Computed values

HSE06 hybrid DFT predicts that BaSrSc2F10 [C2] has a mean distance d_avg of the 6 nearest atoms from the Sc site of 2.034 Å.
r2SCAN meta-GGA predicts that wolframite-type scandium orthotantalate has a mean distance d_avg of the 6 nearest atoms from the Sc site of 2.123 Å.